[PET-OMat-S (machine-learned potential)] Ga₂InSc₂N₅ (C2/m): arithmetic mean of the Voigt and Reuss shear moduli = 106.2 GPa, modulus of elasticity (Hill average) = 268.0 GPa, Poisson's ratio (Voigt–Reuss–Hill average) = 0.262, speed of sound (longitudinal, polycrystalline) = 7.330 km/s, transverse acoustic velocity v_T in polycrystalline form = 4.162 km/s, Debye characteristic temperature from elastic data = 615.3 K
[PBEsol] Al₂Ga₂P₃As (Cmm2): arithmetic mean of the Voigt and Reuss shear moduli = 47.08 GPa, modulus of elasticity (Hill average) = 118.6 GPa, Poisson's ratio (Voigt–Reuss–Hill average) = 0.259, empirical Vickers hardness estimate = 7.110 GPa, speed of sound (longitudinal, polycrystalline) = 6.351 km/s, transverse acoustic velocity v_T in polycrystalline form = 3.621 km/s
[PET-MAD-S 1.6 (machine-learned potential)] Sr₂SbBr (R3̄m): arithmetic mean of the Voigt and Reuss shear moduli = 16.98 GPa, modulus of elasticity (Hill average) = 41.78 GPa, C11 = 52.92 GPa, C12 = 17.11 GPa, C13 = 13.79 GPa, C33 = 39.78 GPa
[PET-MAD-S 1.6 (machine-learned potential)] GaAg₂BS₄ (I4̄): arithmetic mean of the Voigt and Reuss shear moduli = 18.37 GPa, modulus of elasticity (Hill average) = 50.87 GPa, C11 = 101.9 GPa, C12 = 62.86 GPa, C13 = 61.58 GPa, C33 = 87.69 GPa
[r2SCAN] AuBa₂P (I4/mmm): arithmetic mean of the Voigt and Reuss shear moduli = 23.49 GPa, modulus of elasticity (Hill average) = 59.28 GPa, C11 = 71.12 GPa, C12 = 33.80 GPa, C13 = 19.49 GPa, C33 = 85.33 GPa
[PBEsol] In3PAs2 (Imm2): arithmetic mean of the Voigt and Reuss shear moduli = 28.19 GPa, modulus of elasticity (Hill average) = 72.94 GPa, Poisson's ratio (Voigt–Reuss–Hill average) = 0.294, empirical Vickers hardness estimate = 4.256 GPa, speed of sound (longitudinal, polycrystalline) = 4.255 km/s, transverse acoustic velocity v_T in polycrystalline form = 2.299 km/s
[MACE-MPA-0+D3(BJ) (machine-learned potential)] SnTiSr₂O₆ (Fm3̄m): arithmetic mean of the Voigt and Reuss shear moduli = 98.09 GPa, modulus of elasticity (Hill average) = 245.0 GPa, Poisson's ratio (Voigt–Reuss–Hill average) = 0.249, speed of sound (longitudinal, polycrystalline) = 7.169 km/s, transverse acoustic velocity v_T in polycrystalline form = 4.146 km/s, Debye characteristic temperature from elastic data = 586.7 K
[MACE-MPA-0 (machine-learned potential)] Sn₂CdZnSb₄ (I4̄): arithmetic mean of the Voigt and Reuss shear moduli = 12.95 GPa, modulus of elasticity (Hill average) = 35.21 GPa, highest Gamma-point phonon wavenumber of the calculated cell = 171.8 cm-1, energy of mixing ΔE_mix (reference states: ZnSnSb₂ and CdSnSb₂, both in space group I4̄2d) = 4.404 meV/atom, Poisson's ratio (Voigt–Reuss–Hill average) = 0.359, speed of sound (longitudinal, polycrystalline) = 3.274 km/s
[SevenNet-l3i5 (machine-learned potential)] SnPt₈ (I4/mmm): arithmetic mean of the Voigt and Reuss shear moduli = 43.63 GPa, modulus of elasticity (Hill average) = 122.8 GPa, C11 = 298.3 GPa, C12 = 165.7 GPa, C13 = 201.1 GPa, C33 = 256.2 GPa
[MACE-MPA-0 (machine-learned potential)] SnNi₂O₄ (Fd3̄m): arithmetic mean of the Voigt and Reuss shear moduli = 53.74 GPa, modulus of elasticity (Hill average) = 146.1 GPa, C11 = 221.2 GPa, C12 = 148.2 GPa, C44 = 69.69 GPa, highest Gamma-point phonon wavenumber of the calculated cell = 619.4 cm-1
[MACE-MPA-0 (machine-learned potential)] lanthanum sesquioxide (R3̄c): arithmetic mean of the Voigt and Reuss shear moduli = 37.63 GPa, modulus of elasticity (Hill average) = 100.2 GPa, C11 = 186.6 GPa, C12 = 102.2 GPa, C13 = 65.40 GPa, C33 = 107.6 GPa
[EAM (force field)] WMo₇Ta (Imm2): arithmetic mean of the Voigt and Reuss shear moduli = 118.9 GPa, modulus of elasticity (Hill average) = 310.7 GPa, highest Gamma-point phonon wavenumber of the calculated cell = 249.9 cm-1, energy of mixing ΔE_mix (reference states: TaW₈ and TaMo₈, both in space group I4/mmm) = -1.461 meV/atom, Poisson's ratio (Voigt–Reuss–Hill average) = 0.306, speed of sound (longitudinal, polycrystalline) = 5.948 km/s
[PET-OMat-S (machine-learned potential)] WRhPt (I4mm): arithmetic mean of the Voigt and Reuss shear moduli = 121.2 GPa, modulus of elasticity (Hill average) = 312.2 GPa, C11 = 450.1 GPa, C12 = 121.9 GPa, C13 = 166.2 GPa, C33 = 397.7 GPa
[MACE-MPA-0 (machine-learned potential)] HgAlSCl (P3m1): arithmetic mean of the Voigt and Reuss shear moduli = 6.75 GPa, modulus of elasticity (Hill average) = 17.96 GPa, C11 = 53.11 GPa, C12 = 17.83 GPa, C13 = 5.33 GPa, C33 = 19.36 GPa
[MACE-MPA-0 (machine-learned potential)] NiHf₂Si₂ (P4/mbm): arithmetic mean of the Voigt and Reuss shear moduli = 81.03 GPa, modulus of elasticity (Hill average) = 205.9 GPa, C11 = 195.1 GPa, C12 = 99.77 GPa, C13 = 132.5 GPa, C33 = 261.9 GPa
[EAM (force field)] AlNi₂Ti₂ (P4/mbm): arithmetic mean of the Voigt and Reuss shear moduli = 21.19 GPa, modulus of elasticity (Hill average) = 58.98 GPa, C11 = 104.7 GPa, C12 = 75.78 GPa, C13 = 89.53 GPa, C33 = 97.47 GPa
[PET-OMAD-S+D3(BJ) (machine-learned potential)] CaSrPI (R3m): arithmetic mean of the Voigt and Reuss shear moduli = 23.18 GPa, modulus of elasticity (Hill average) = 57.32 GPa, C11 = 72.49 GPa, C12 = 19.93 GPa, C13 = 22.47 GPa, C33 = 53.89 GPa
[PET-OMat-S (machine-learned potential)] In3Se2S2 (C2/m): arithmetic mean of the Voigt and Reuss shear moduli = 23.62 GPa, modulus of elasticity (Hill average) = 58.66 GPa, Poisson's ratio (Voigt–Reuss–Hill average) = 0.242, speed of sound (longitudinal, polycrystalline) = 3.585 km/s, transverse acoustic velocity v_T in polycrystalline form = 2.092 km/s, Debye characteristic temperature from elastic data = 236.6 K
[EAM (force field)] NiCuTi₄ (P4/mmm) (remark: doubtful: it relaxed to a cell whose proportions differ from the given one's by over 8%): arithmetic mean of the Voigt and Reuss shear moduli = 37.13 GPa, modulus of elasticity (Hill average) = 100.5 GPa, C11 = 128.5 GPa, C12 = 104.1 GPa, C13 = 108.2 GPa, C33 = 131.3 GPa
[PBEsol] In₂Cu₂S₃Te (C2): arithmetic mean of the Voigt and Reuss shear moduli = 24.49 GPa, modulus of elasticity (Hill average) = 65.60 GPa, Poisson's ratio (Voigt–Reuss–Hill average) = 0.340
[HSE06] Ga₅Sb₃Se₃ (Pmm2): arithmetic mean of the Voigt and Reuss shear moduli = 21.94 GPa, modulus of elasticity (Hill average) = 55.00 GPa, Poisson's ratio (Voigt–Reuss–Hill average) = 0.254, speed of sound (longitudinal, polycrystalline) = 3.623 km/s, transverse acoustic velocity v_T in polycrystalline form = 2.081 km/s, Debye characteristic temperature from elastic data = 225.7 K
[PET-OMAD-S (machine-learned potential)] Pt₂MoSiGe₂ (Pmc2₁): arithmetic mean of the Voigt and Reuss shear moduli = 80.80 GPa, modulus of elasticity (Hill average) = 211.2 GPa, Poisson's ratio (Voigt–Reuss–Hill average) = 0.307, speed of sound (longitudinal, polycrystalline) = 4.933 km/s, transverse acoustic velocity v_T in polycrystalline form = 2.604 km/s, Debye characteristic temperature from elastic data = 349.0 K
[PBEsol] HgAg₂GeSe₄ (I4̄2m): arithmetic mean of the Voigt and Reuss shear moduli = 14.59 GPa, modulus of elasticity (Hill average) = 40.29 GPa, C11 = 67.34 GPa, C12 = 50.10 GPa, C13 = 51.00 GPa, C33 = 67.80 GPa
[MACE-MPA-0 (machine-learned potential)] ZrAg₃NaSe₂S₂ (Cmm2): arithmetic mean of the Voigt and Reuss shear moduli = 12.14 GPa, modulus of elasticity (Hill average) = 32.24 GPa, highest Gamma-point phonon wavenumber of the calculated cell = 340.7 cm-1, energy of mixing ΔE_mix (reference states: NaAg₃ZrSe₄ and NaAg₃ZrS₄, both in space group P4̄3m) = -1.665 meV/atom, Poisson's ratio (Voigt–Reuss–Hill average) = 0.328, speed of sound (longitudinal, polycrystalline) = 3.259 km/s